Calculated properties

At the transition-state theory on rev-vdW-DF2//r2SCAN+rVV10 level, the reaction [C2H3O2]* + Ru(EtCp)2 → EtCp* + [C2H3O2]Ru(EtCp) (Ru(EtCp)2 = bis(ethylcyclopentadienyl)ruthenium) at a full inhibitor layer of acetic acid (bound by AcOH + OH* → C2H3O2* + H2O; 3.4 per nm²) on OH-terminated amorphous SiO2 (4.1 OH nm⁻²) (cell footprint 1.45 nm², gas pressure set to 10 Pa) (remark: not checked against measurements; from a constrained structure, not a true saddle; one patch of a glass that a learned potential made; the slab has a lower form; with estimated vibrations) shows a log10 of the net rate per site in s⁻¹, ignoring competing reactions (150 °C) of -31.4, a log10 of the net rate per site in s⁻¹, ignoring competing reactions (250 °C) of -26.0 and a log10 of the net rate per site in s⁻¹, ignoring competing reactions (350 °C) of -22.3.